First-principles data

Q: What does DFT (PBEsol) give for a lanthanum atom occupying a barium lattice site (La_Ba) in BaSr (space group P63/mmc, #194) (site fraction 1/18)?
A: The energy of substitution is 0.6 eV.

Task: estimate the PET-OMat-S (machine-learned potential) result for a nanosheet of silicon telluride (space group P-31m, #162) (1-layer slab) (remark: doubtful: it includes the strain energy of another functional's geometry).
Answer: formation enthalpy 0.0 eV/atom

Q: What does MACE-MPA-0 (machine-learned potential) give for Cr4ZnC2P (space group P-6m2, #187)?
A: The volume is 11 Å³/atom.

Task: estimate the MACE-MPA-0 (machine-learned potential) result for a (100) slab of WRuNi2 (space group I4/mmm, #139) (5.4 Å thick film).
Answer: E_surf 2.7 J/m^2

Q: What does hybrid DFT (HSE06) give for a vanadium atom occupying a silicon lattice site in Cs2CoSiO4 (space group Cmc21, #36) (site fraction 1/4)?
A: The computed largest energy gap near the Fermi level is 2.071 eV, the computed ε(lowest unoccupied) − ε(highest occupied) is 2.071 eV, the net magnetic moment of the simulation cell (spin only) is 11 Bohr magnetons and the maximum atom-resolved spin moment is 2.429 Bohr magnetons.

Task: estimate the MACE-MPA-0+D3(BJ) (machine-learned potential) result for a neutral Se vacancy (next to 1 Hg and 3 Zn) in CdHgZn2Se4 (space group P1) (32-atom cell, from the pure elements).
Answer: defect formation enthalpy ΔHf 2.1 eV

Task: estimate the DFT (PBEsol) result for a neutral radium monovacancy (V_Ra) in Ra2FeTaO6 (space group Fm-3m, #225) (supercell of 40 atoms) (remark: not the ground state; doubtful: the cell isn't fully relaxed).
Answer: net magnetic moment of the simulation cell (spin only) 18 Bohr magnetons and maximum atom-resolved spin moment 3.613 Bohr magnetons

Q: What does DFT (r2SCAN) give for a (10-10) slab of Y6GaSb2 (space group P-62m, #189) (21.2 Å thick film)?
A: The average nearest-neighbor distance is 3.073 Å, the slab thickness between the outermost nuclei is 19.32 Å and the separation of the closest pair of atoms is 2.947 Å.

Task: estimate the hybrid DFT (HSE06) result for a (100) slab of Ti2MoAl3 (space group Cmmm, #65) (6.1 Å thick film).
Answer: computed E_gap 0.0 eV

Q: What does DFT (r2SCAN) give for the (110) surface of Ru2Co2CuAl5 (space group P4/mmm) (8.4 Å film)?
A: The density of states within about 0.2 eV of the Fermi energy is 0.578 states/eV per atom.

Task: estimate the hybrid DFT (HSE06) result for TiNbMo5 (space group Fmm2, #42).
Answer: density of states within about 0.4 eV of the Fermi energy 0.631 states/eV per atom

Task: estimate the DFT (PBEsol) result for a (101) slab of Pt2Ni3Al5 (space group P4/mmm, #123) (11.6 Å thick film).
Answer: density of states within about 0.2 eV of the Fermi energy 0.434 states/eV per atom

Task: estimate the r2SCAN+rVV10 result for a neutral nickel-on-copper antisite (Ni_Cu) in TiNi2Cu (space group P4/mmm, #123) (supercell of 32 atoms).
Answer: density of states within about 0.4 eV of the Fermi energy 0.440 states/eV per atom

Task: estimate the vdW-DF result for a neutral barium monovacancy (V_Ba) in BaSr2Ca3 (space group P4/mmm, #123) (supercell of 24 atoms).
Answer: density of states within about 0.4 eV of the Fermi energy 1.399 states/eV per atom

Task: estimate the HISS result for Li4Tl2ICl5 (space group I-42m, #121).
Answer: electron band mass 0.74 m0

Task: estimate the hybrid DFT (HSE06) result for Mg2NH (space group Fd-3m).
Answer: onset of the high-absorption region (α ≥ 10/μm) 3.732 eV, R at 589 nm 14.94 %, refractive index at 589 nm 2.260, 589 nm extinction coefficient 0.010, refractive index at 193 nm 2.303 and 193 nm extinction coefficient 1.203